DFT results

r²SCAN run on Mg2Ni2Ge in Immm finished: Ni 3d partial density of states at the Fermi level per eV per Ni atom = 0.38, Ge 4s partial density of states at the Fermi level per eV per Ge atom = 0.039, Ge 4p partial density of states at the Fermi level per eV per Ge atom = 0.43
r²SCAN run on La2Ag3Al4Sn in P-4m2 finished: La 5d partial density of states at the Fermi level per eV per La atom = 0.76, La 4f partial density of states at the Fermi level per eV per La atom = 0.074, Ag 4d partial density of states at the Fermi level per eV per Ag atom = 0.060, Al 3p partial density of states at the Fermi level per eV per Al atom = 0.30, Sn 5s partial density of states at the Fermi level per eV per Sn atom = 0.026, Sn 5p partial density of states at the Fermi level per eV per Sn atom = 0.19
r2SCAN+rVV10 run on Ta2IrS6 in C2/m finished: Ir 5d partial density of states at the Fermi level per eV per Ir atom = 0.74, Ta 5d partial density of states at the Fermi level per eV per Ta atom = 0.22, S 3p partial density of states at the Fermi level per eV per S atom = 0.14
r²SCAN run on HfCu3Zn in P21/m finished: Hf 5d partial density of states at the Fermi level per eV per Hf atom = 1.04, Cu 3d partial density of states at the Fermi level per eV per Cu atom = 0.10, Zn 3d partial density of states at the Fermi level per eV per Zn atom = 0.008
r²SCAN run on SrNiZn2Ga in P4/mmm finished: Sr 4d partial density of states at the Fermi level per eV per Sr atom = 1.15, Ni 3d partial density of states at the Fermi level per eV per Ni atom = 0.61, Zn 3d partial density of states at the Fermi level per eV per Zn atom = 0.010, Ga 4s partial density of states at the Fermi level per eV per Ga atom = 0.033, Ga 4p partial density of states at the Fermi level per eV per Ga atom = 0.64
r²SCAN run on Au6Zn2In in C2/m finished: Au 5d partial density of states at the Fermi level per eV per Au atom = 0.072, Zn 3d partial density of states at the Fermi level per eV per Zn atom = 0.006, In 5s partial density of states at the Fermi level per eV per In atom = 0.15, In 5p partial density of states at the Fermi level per eV per In atom = 0.38
r²SCAN run on Sc2MgRh in Immm finished: Sc 3d partial density of states at the Fermi level per eV per Sc atom = 0.59, Rh 4d partial density of states at the Fermi level per eV per Rh atom = 0.20
r²SCAN run on Ba2Mg3Ag2 in C2/m finished: Ba 5d partial density of states at the Fermi level per eV per Ba atom = 1.05, Ag 4d partial density of states at the Fermi level per eV per Ag atom = 0.029
r²SCAN run on Pd2PtSb4 in C2/m finished: Pd 4d partial density of states at the Fermi level per eV per Pd atom = 0.18, Pt 5d partial density of states at the Fermi level per eV per Pt atom = 0.23, Sb 5s partial density of states at the Fermi level per eV per Sb atom = 0.055, Sb 5p partial density of states at the Fermi level per eV per Sb atom = 0.37
r²SCAN run on MoIr3 in Pmmn finished: Mo 4d partial density of states at the Fermi level per eV per Mo atom = 0.51, Ir 5d partial density of states at the Fermi level per eV per Ir atom = 0.61
r²SCAN run on HfPt6Cu5 in Cmmm finished: Hf 5d partial density of states at the Fermi level per eV per Hf atom = 0.25, Pt 5d partial density of states at the Fermi level per eV per Pt atom = 0.31, Cu 3d partial density of states at the Fermi level per eV per Cu atom = 0.16
r2SCAN+U run on Co6(P3O10)(P2O7)2 in P2_1/m finished: Co 3d partial density of states at the Fermi level per eV per Co atom = 0.61, P 3p partial density of states at the Fermi level per eV per P atom = 0.003, O 2p partial density of states at the Fermi level per eV per O atom = 0.089
r²SCAN run on Zr4Nb3 in P2_1/m finished: Zr 4d partial density of states at the Fermi level per eV per Zr atom = 1.20, Nb 4d partial density of states at the Fermi level per eV per Nb atom = 1.13
r²SCAN run on Mg2Co2P in P4/mbm finished: Co 3d partial density of states at the Fermi level per eV per Co atom = 0.39, P 3p partial density of states at the Fermi level per eV per P atom = 0.16
r2SCAN+U run on Ba2CoPdO6 in C2/m finished: Ba 5d partial density of states at the Fermi level per eV per Ba atom = 0.067, Co 3d partial density of states at the Fermi level per eV per Co atom = 0.14, Pd 4d partial density of states at the Fermi level per eV per Pd atom = 0.90, O 2p partial density of states at the Fermi level per eV per O atom = 0.49
r²SCAN run on Y6MgCo2 in Immm finished: Y 4d partial density of states at the Fermi level per eV per Y atom = 1.02, Co 3d partial density of states at the Fermi level per eV per Co atom = 0.70
r²SCAN run on Mo2Cr3B2 in C2/m finished: Mo 4d partial density of states at the Fermi level per eV per Mo atom = 0.59, Cr 3d partial density of states at the Fermi level per eV per Cr atom = 0.68, B 2p partial density of states at the Fermi level per eV per B atom = 0.057
r²SCAN run on L10 FePd in P4/mmm finished: Fe 3d partial density of states at the Fermi level per eV per Fe atom = 0.79, Pd 4d partial density of states at the Fermi level per eV per Pd atom = 0.17
r²SCAN run on Ti5Ta5Si6 in Amm2 finished: Ti 3d partial density of states at the Fermi level per eV per Ti atom = 0.99, Ta 5d partial density of states at the Fermi level per eV per Ta atom = 0.93, Si 3p partial density of states at the Fermi level per eV per Si atom = 0.10
r²SCAN run on SrRhAl6 in P4/mmm finished: Sr 4d partial density of states at the Fermi level per eV per Sr atom = 0.34, Rh 4d partial density of states at the Fermi level per eV per Rh atom = 0.27, Al 3p partial density of states at the Fermi level per eV per Al atom = 0.28
r2SCAN+rVV10 run on Zr2PI2 in P-3m1 finished: Zr 4d partial density of states at the Fermi level per eV per Zr atom = 0.48, P 3p partial density of states at the Fermi level per eV per P atom = 0.025, I 5p partial density of states at the Fermi level per eV per I atom = 0.064
r²SCAN run on Sr2Pd2Pt in C2/c finished: Sr 4d partial density of states at the Fermi level per eV per Sr atom = 0.25, Pd 4d partial density of states at the Fermi level per eV per Pd atom = 0.18, Pt 5d partial density of states at the Fermi level per eV per Pt atom = 0.28
r²SCAN run on LaNiIn in C2/m finished: La 5d partial density of states at the Fermi level per eV per La atom = 0.65, La 4f partial density of states at the Fermi level per eV per La atom = 0.059, Ni 3d partial density of states at the Fermi level per eV per Ni atom = 0.39, In 5s partial density of states at the Fermi level per eV per In atom = 0.027, In 5p partial density of states at the Fermi level per eV per In atom = 0.26
r²SCAN run on CaLa2Rh9 in R-3m finished: Ca 3d partial density of states at the Fermi level per eV per Ca atom = 0.21, La 5d partial density of states at the Fermi level per eV per La atom = 0.23, La 4f partial density of states at the Fermi level per eV per La atom = 0.044, Rh 4d partial density of states at the Fermi level per eV per Rh atom = 1.15